Within r2SCAN, Nd3LuN4 (neodymium lutetium nitride) (space group P4/mmm, #123) (temperature: 600, doping: 20) (remark: 4f levels left out) is found to have a dual-sign Seebeck coefficient at 600 K of -59 uV/K and a ratio of best-axis to polycrystalline power factor (p-type) of 1.08.